Computed values

Within r2SCAN+DMFT at 600 K with J = 0.6 eV and a fixed double counting, Mn$_{4}$FeAl$_{5}$ (C2/m) (j: 0.6, double counting: fixed, bands: r2scan, kelvin: 600, wavelength: 5000) is found to have an E$_{g}$ from paramagnetic DMFT optics of 0.0 eV, a reflectivity at 5000 nm (DMFT) of 86 %, a DMFT-calculated linear absorption coefficient for 5000 nm light of 31.5 per μm, a ratio of DMFT to DFT optical spectral weight up to 0.5 eV of 50 %, a DMFT solar absorptance of a flat metal surface of 44 % and a light transmittance τ$_{v}$ (metal film, thickness 10 nm, DMFT) of 31 %.
BaMnTeO6 (P312) (double counting: following, kelvin: 600, wavelength: 200) was studied in r2SCAN+DMFT at 600 K with no U on the anions, where its E$_{g}$ from paramagnetic DMFT optics equals 2.0 eV.
Within r2SCAN+DMFT at 600 K with a fixed double counting, Ru$_{2}$CrGe (Fm-3m) (double counting: fixed, kelvin: 600, wavelength: 633) is found to have an E$_{g}$ from paramagnetic DMFT optics of 0.0 eV and a reflectivity at 633 nm (DMFT) of 62 %.
Within r2SCAN+DMFT at 1000 K with a U on the anions, Cs$_{2}$RuO$_{4}$ (cesium ruthenate) (Pnma) (double counting: following, bands: r2scan, kelvin: 1000, wavelength: 633) (remark: as a metal, which may be false) is found to have an E$_{g}$ from paramagnetic DMFT optics of 0.0 eV, a reflectivity at 633 nm (DMFT) of 10 %, a DMFT-calculated linear absorption coefficient for 633 nm light of 0.3 per μm, a ratio of DMFT to DFT optical spectral weight up to 0.5 eV of 10 %, a DMFT solar absorptance of a flat metal surface of 90 % and a light transmittance τ$_{v}$ (metal film, thickness 10 nm, DMFT) of 96 %.
orthorhombic SrNbO$_{3}$ (double counting: following, kelvin: 600, wavelength: 633) was studied in r2SCAN+DMFT at 600 K with no U on the anions, where its E$_{g}$ from paramagnetic DMFT optics equals 0.0 eV and its DMFT-calculated linear absorption coefficient for 633 nm light equals 19.5 per μm.
LiNbO3-type lead nickelate (double counting: following, bands: r2scan, kelvin: 600, wavelength: 5000) was studied in r2SCAN+DMFT at 600 K with a U on the anions, where its E$_{g}$ from paramagnetic DMFT optics equals 0.0 eV, its reflectivity at 5000 nm (DMFT) equals 37 %, its DMFT-calculated linear absorption coefficient for 5000 nm light equals 4.4 per μm, its ratio of DMFT to DFT optical spectral weight up to 0.5 eV equals 5 %, its DMFT solar absorptance of a flat metal surface equals 82 % and its light transmittance τ$_{v}$ (metal film, thickness 10 nm, DMFT) equals 74 %.
Within r2SCAN+DMFT at 600 K with a fixed double counting, MnPdGe (P-62m) (double counting: fixed, kelvin: 600, wavelength: 633) is found to have an E$_{g}$ from paramagnetic DMFT optics of 0.0 eV, a reflectivity at 633 nm (DMFT) of 57 %, a DMFT-calculated linear absorption coefficient for 633 nm light of 68.1 per μm, a ratio of DMFT to DFT optical spectral weight up to 0.5 eV of 121 %, a DMFT solar absorptance of a flat metal surface of 41 % and a light transmittance τ$_{v}$ (metal film, thickness 10 nm, DMFT) of 24 %.
Fe$_{4}$AlGe (P3m1) (double counting: fixed, bands: r2scan, kelvin: 600, wavelength: 5000) was studied in r2SCAN+DMFT at 600 K with a fixed double counting, where its E$_{g}$ from paramagnetic DMFT optics equals 0.0 eV, its reflectivity at 5000 nm (DMFT) equals 79 %, its DMFT-calculated linear absorption coefficient for 5000 nm light equals 20.9 per μm, its ratio of DMFT to DFT optical spectral weight up to 0.5 eV equals 119 %, its share of incident solar energy absorbed by a flat surface in DMFT equals 43.2 % and its light transmittance τ$_{v}$ (metal film, thickness 10 nm, DMFT) equals 29 %.